| Formula | Case | Method | Remark | Result |
|---|---|---|---|---|
| one cobalt atom on an unsupported 1T-PtS₂ monolayer with two sulfur vacancies, one on each side, at the closest possible distance | as-landed position, N_sheet = 46 with PBC | HSE06+rVV10 on r²SCAN+rVV10 geometries | - | highest occupied molecular orbital (HOMO) energy with respect to the vacuum on the atom's side of the sheet -6.13 eV; E_LUMO − E_vac (atom side) -4.94 eV |
| lone silver atom on a free-standing one-layer 1H-WS₂ membrane with a small pore of two neighbouring missing S columns | as-landed position, N_sheet = 77 with PBC | r²SCAN+rVV10 | - | highest occupied molecular orbital (HOMO) energy with respect to the vacuum on the atom's side of the sheet -5.15 eV; E_LUMO − E_vac (atom side) -4.73 eV |
| lone Sr atom on a substrate-free h-BN monolayer with a four-atom hole left by taking out one B and its three nearest neighbours | as-landed position, N_sheet = 68 with PBC | HSE06+rVV10 on r²SCAN+rVV10 geometries | - | highest occupied molecular orbital (HOMO) energy with respect to the vacuum on the atom's side of the sheet -2.79 eV; E_LUMO − E_vac (atom side) -2.01 eV |
| lone niobium atom on a free-standing one-layer 1H-MoSe₂ membrane with a small pore of two neighbouring missing Se columns | as-landed position, N_sheet = 77 with PBC | HSE06+rVV10 on r²SCAN+rVV10 geometries | - | highest occupied molecular orbital (HOMO) energy with respect to the vacuum on the atom's side of the sheet -5.41 eV; E_LUMO − E_vac (atom side) -4.70 eV |
| one Ru atom on free-standing monolayer 1T-PtS2 with one S vacancy in the upper face | where it lands from above, in a periodic sheet of 47 atoms | HSE06+rVV10 on r²SCAN+rVV10 geometries | - | highest occupied molecular orbital (HOMO) energy with respect to the vacuum on the atom's side of the sheet -6.56 eV; E_LUMO − E_vac (atom side) -4.24 eV |
| one Ru atom on free-standing monolayer 1T-PtSe2 with one Se vacancy in the upper face | where it lands from above, in a periodic sheet of 47 atoms | HSE06+rVV10 on r²SCAN+rVV10 geometries | - | highest occupied molecular orbital (HOMO) energy with respect to the vacuum on the atom's side of the sheet -6.01 eV; E_LUMO − E_vac (atom side) -4.09 eV |
| lone gold atom on a free-standing one-layer 1H-WS₂ membrane with a top-side S vacancy dimer | adsorbed from above, 79-atom sheet supercell | r²SCAN+rVV10 | - | highest occupied molecular orbital (HOMO) energy with respect to the vacuum on the atom's side of the sheet -4.86 eV; E_LUMO − E_vac (atom side) -4.51 eV |
| one Ca atom on free-standing pristine monolayer 1H-WSe2 | where it lands, in a periodic sheet of 81 atoms | HSE06+rVV10 on r²SCAN+rVV10 geometries | the spin state depends on the k-mesh | highest occupied molecular orbital (HOMO) energy with respect to the vacuum on the atom's side of the sheet -3.56 eV; E_LUMO − E_vac (atom side) -3.25 eV |
| one Re atom on free-standing pristine monolayer InSe | where it lands, in a periodic sheet of 64 atoms | HSE06+rVV10 on r²SCAN+rVV10 geometries | the spin state depends on the k-mesh | highest occupied molecular orbital (HOMO) energy with respect to the vacuum on the atom's side of the sheet -4.28 eV; E_LUMO − E_vac (atom side) -3.90 eV |
| lone vanadium atom on a free-standing one-layer 1H-WSe₂ membrane with one missing Se atom in the top face | adsorbed from above, 80-atom sheet supercell | r²SCAN+rVV10 | - | highest occupied molecular orbital (HOMO) energy with respect to the vacuum on the atom's side of the sheet -4.94 eV; E_LUMO − E_vac (atom side) -3.78 eV |
| lone Fe atom on a substrate-free h-BN monolayer having a single vacancy at an B site | as-landed position, N_sheet = 71 with PBC | r²SCAN+rVV10 | - | highest occupied molecular orbital (HOMO) energy with respect to the vacuum on the atom's side of the sheet -5.14 eV; E_LUMO − E_vac (atom side) -3.52 eV |
| Cu single atom on a free-standing 1H-MoS₂ monolayer with a single O-for-S substitution in the top S layer | adsorbed from above, 81-atom sheet supercell | HSE06+rVV10 on r²SCAN+rVV10 geometries | - | highest occupied molecular orbital (HOMO) energy with respect to the vacuum on the atom's side of the sheet -4.60 eV; E_LUMO − E_vac (atom side) -4.13 eV |
| one Al atom on a suspended 1H-MoS₂ monolayer having a single upper-face S vacancy, with 4% biaxial tensile strain | adsorbed from above, 80-atom sheet supercell | r²SCAN+rVV10 | - | highest occupied molecular orbital (HOMO) energy with respect to the vacuum on the atom's side of the sheet -5.70 eV; E_LUMO − E_vac (atom side) -5.45 eV |
| one V atom on free-standing monolayer 1H-MoS2 with two S vacancies, one in each face and as close as they can be | where it lands, in a periodic sheet of 79 atoms | r²SCAN+rVV10 | - | highest occupied molecular orbital (HOMO) energy with respect to the vacuum on the atom's side of the sheet -5.43 eV; E_LUMO − E_vac (atom side) -4.50 eV |
| Bi/1T-HfSe₂ monolayer with one upper-face Se monovacancy (one Bi atom, no substrate) | adsorbed from above, 47-atom sheet supercell | r²SCAN+rVV10 | - | highest occupied molecular orbital (HOMO) energy with respect to the vacuum on the atom's side of the sheet -5.30 eV; E_LUMO − E_vac (atom side) -4.99 eV |
| one Hf atom on free-standing pristine monolayer GaS | where it lands, in a periodic sheet of 64 atoms | r²SCAN+rVV10 | - | highest occupied molecular orbital (HOMO) energy with respect to the vacuum on the atom's side of the sheet -4.03 eV; E_LUMO − E_vac (atom side) -3.54 eV |
| one iridium atom on an unsupported 1T-SnS₂ monolayer with two sulfur vacancies, one on each side, at the closest possible distance | as-landed position, N_sheet = 46 with PBC | r²SCAN+rVV10 | - | highest occupied molecular orbital (HOMO) energy with respect to the vacuum on the atom's side of the sheet -5.91 eV; E_LUMO − E_vac (atom side) -5.42 eV |
| one cobalt atom on free-standing monolayer 1H-WS₂ with a vacancy of one tungsten and all its six sulfur neighbours | as-landed position, N_sheet = 74 with PBC | r²SCAN+rVV10 | - | highest occupied molecular orbital (HOMO) energy with respect to the vacuum on the atom's side of the sheet -5.77 eV; E_LUMO − E_vac (atom side) -5.33 eV |
| one Cu atom on free-standing pristine monolayer 1H-WSe2 | where it lands, in a periodic sheet of 81 atoms | r²SCAN+rVV10 | - | highest occupied molecular orbital (HOMO) energy with respect to the vacuum on the atom's side of the sheet -4.13 eV; E_LUMO − E_vac (atom side) -3.69 eV |
| one Ga atom on free-standing monolayer 1H-MoS2 with O in place of one S of the upper face | where it lands from above, in a periodic sheet of 81 atoms | HSE06+rVV10 on r²SCAN+rVV10 geometries | the spin state depends on the k-mesh | highest occupied molecular orbital (HOMO) energy with respect to the vacuum on the atom's side of the sheet -4.44 eV; E_LUMO − E_vac (atom side) -4.12 eV |
| single niobium adatom on suspended monolayer GaS without defects | as-landed position, N_sheet = 64 with PBC | HSE06+rVV10 on r²SCAN+rVV10 geometries | - | highest occupied molecular orbital (HOMO) energy with respect to the vacuum on the atom's side of the sheet -3.91 eV; E_LUMO − E_vac (atom side) -3.25 eV |
| lone tantalum atom on a free-standing one-layer 1H-MoS₂ membrane with a top-side S vacancy dimer | adsorbed from above, 79-atom sheet supercell | HSE06+rVV10 on r²SCAN+rVV10 geometries | - | highest occupied molecular orbital (HOMO) energy with respect to the vacuum on the atom's side of the sheet -5.56 eV; E_LUMO − E_vac (atom side) -4.48 eV |
| one Au atom on free-standing monolayer h-BN with a single B vacancy, at 6% biaxial tension | where it lands, in a periodic sheet of 71 atoms | HSE06+rVV10 on r²SCAN+rVV10 geometries | - | highest occupied molecular orbital (HOMO) energy with respect to the vacuum on the atom's side of the sheet -6.43 eV; E_LUMO − E_vac (atom side) -4.05 eV |
| single Na atom on free-standing pristine h-BN monolayer | as-landed position, N_sheet = 72 with PBC | r²SCAN+rVV10 | - | highest occupied molecular orbital (HOMO) energy with respect to the vacuum on the atom's side of the sheet -3.11 eV; E_LUMO − E_vac (atom side) -1.89 eV |
| one Ni atom on a free-standing 1H-WSe₂ sheet with a WSe3 vacancy complex cut from the top side, three Se neighbours of the missing W being absent | adsorbed from above, 77-atom sheet supercell | r²SCAN+rVV10 | - | highest occupied molecular orbital (HOMO) energy with respect to the vacuum on the atom's side of the sheet -5.01 eV; E_LUMO − E_vac (atom side) -4.42 eV |
| free-standing monolayer 1H-MoS2 with one S vacancy in the upper face, at 6% biaxial tension | periodic boundary conditions, 80-atom sheet | HSE06+rVV10 on r²SCAN+rVV10 geometries | - | highest filled level relative to the vacuum (upper face) -6.08 eV; lowest empty level relative to the vacuum (upper face) -5.24 eV |
| single Sn atom on unsupported 1H-phase MoSe₂ monolayer with one Mo atom removed | as-landed position, N_sheet = 80 with PBC | HSE06+rVV10 on r²SCAN+rVV10 geometries | - | highest occupied molecular orbital (HOMO) energy with respect to the vacuum on the atom's side of the sheet -5.39 eV; E_LUMO − E_vac (atom side) -4.61 eV |
| lone tin atom on a free-standing one-layer 1H-WS₂ membrane with a top-side S vacancy dimer | adsorbed from above, 79-atom sheet supercell | HSE06+rVV10 on r²SCAN+rVV10 geometries | - | highest occupied molecular orbital (HOMO) energy with respect to the vacuum on the atom's side of the sheet -5.64 eV; E_LUMO − E_vac (atom side) -4.75 eV |
| one Sn atom on free-standing monolayer 1H-MoS2 with O in place of one S of the upper face | where it lands from above, in a periodic sheet of 81 atoms | HSE06+rVV10 on r²SCAN+rVV10 geometries | - | highest occupied molecular orbital (HOMO) energy with respect to the vacuum on the atom's side of the sheet -4.58 eV; E_LUMO − E_vac (atom side) -4.21 eV |
| one Au atom on free-standing pristine monolayer 1H-MoS2 | where it lands, in a periodic sheet of 81 atoms | r²SCAN+rVV10 | - | highest occupied molecular orbital (HOMO) energy with respect to the vacuum on the atom's side of the sheet -5.26 eV; E_LUMO − E_vac (atom side) -4.49 eV |
| lone Hf atom on a substrate-free h-BN monolayer having a single vacancy at an N site | adsorbed from above, 71-atom sheet supercell | r²SCAN+rVV10 | - | highest occupied molecular orbital (HOMO) energy with respect to the vacuum on the atom's side of the sheet -4.05 eV; E_LUMO − E_vac (atom side) -2.92 eV |
| one Cu atom on free-standing monolayer 1H-WS2 with two neighbouring S vacancies in the upper face | where it lands from above, in a periodic sheet of 79 atoms | r²SCAN+rVV10 | - | highest occupied molecular orbital (HOMO) energy with respect to the vacuum on the atom's side of the sheet -4.93 eV; E_LUMO − E_vac (atom side) -4.58 eV |